Simulation summary

Crystal & Symmetry & Theory & Result \\
\hline
La3Bi3O11 & No. 201 & r²SCAN & N(EF) with SOC 0.23 per eV per atom \\
Hf2Pt3 & Cmcm & r²SCAN & real part of the relative permittivity at 633 nm 5.6; imaginary part of the relative permittivity at 633 nm 8.3 \\
ZrFe4Ir & No. 216 & r²SCAN & theoretical VBM–CBM gap 0.0 eV \\
RbMnScSe3 & No. 63 & r2SCAN+rVV10 & modulus of the manganese nuclear quadrupole coupling e²Qq/h 21.6 MHz; highest pure quadrupole resonance frequency of manganese 6.47 MHz; EFG Vzz (Sc) 1.79 ×10²¹ V/m²; asymmetry parameter of the electric field gradient at Sc 0.25; modulus of the scandium nuclear quadrupole coupling e²Qq/h 9.53 MHz; highest pure quadrupole resonance frequency of scandium 2.03 MHz \\
Sr2Pt3Sn & No. 166 & r²SCAN & volume 21 Å^3/atom \\
Zr4CuGa3 & Pmm2 & r²SCAN & average QTAIM atomic volume of Zr 16.4 Å^3; average QTAIM atomic volume of Cu 20.3 Å^3; average QTAIM atomic volume of Ga 21.7 Å^3 \\
CaInNbO5 & No. 15 & r²SCAN & average electron effective mass 0.63 m_e \\
Sr2Pt6GeAs & No. 12 & r²SCAN & Pt 5d electron count per atom (filled states) 9.1; normalized first moment of the occupied Pt 5d projected density of states about EF -3.22 eV; Ge 4s electron count per atom (filled states) 1.4; normalized first moment of the occupied Ge 4s projected density of states about EF -9.90 eV; Ge 4p electron count per atom (filled states) 3.0; normalized first moment of the occupied Ge 4p projected density of states about EF -4.16 eV \\
LuPa2O6 & No. 71 & r²SCAN & CIELAB lightness L* 42; redness (a*) -1; CIE b* -4; C*ab 4 \\
C5H9Br4FeN2 & P21 & r2SCAN+rVV10 & mh* (∥ c) 1.9 m_e \\
Sr5Au6 & Cmmm & r²SCAN & width of the photon-energy range with hyperbolic dispersion 0.00 eV; mean imaginary dielectric constant ε₂ due to interband transitions at wavelengths of 800 to 2500 nm 22 \\
SrCuGe & No. 187 & r²SCAN & interband imaginary permittivity ε″ at 0.5 eV 1.8; interband imaginary permittivity ε″ at 0.75 eV 1.5; interband imaginary permittivity ε″ at 1 eV 10; interband imaginary permittivity ε″ at 1.25 eV 26; interband imaginary permittivity ε″ at 1.5 eV 20; interband imaginary permittivity ε″ at 2 eV 8.4 \\
NaAlAsH & No. 186 & r²SCAN & electron effective mass in the ab plane 0.29 m_e; c-axis electron effective mass 0.62 m_e \\
cubic rubidium hexaiodostannate & - & r2SCAN+rVV10 & electron density-of-states effective mass 0.20 m_e; conduction band effective density of states Nc at 300 K 2.2e+18 cm^-3; energy of the next conduction band above the lowest one 3.96 eV; mh* 1.1 m_e; DOS effective mass m*_DOS (holes) 4.4 m_e; VB effective density of states at 300 K 2.3e+20 cm^-3 \\
PuAsOSe2 & Pccm & r²SCAN & EFG Vzz (As) 9.14 ×10²¹ V/m²; asymmetry parameter of the electric field gradient at As 0.32; modulus of the arsenic nuclear quadrupole coupling e²Qq/h 68.7 MHz; highest pure quadrupole resonance frequency of arsenic 34.9 MHz \\
HfZr14Nb & Amm2 & r²SCAN & Hf 5d electron count per atom (filled states) 3.0; normalized first moment of the occupied Hf 5d projected density of states about EF -1.69 eV; Zr 4d electron count per atom (filled states) 3.1; normalized first moment of the occupied Zr 4d projected density of states about EF -1.62 eV; Nb 4d electron count per atom (filled states) 4.3; normalized first moment of the occupied Nb 4d projected density of states about EF -1.70 eV \\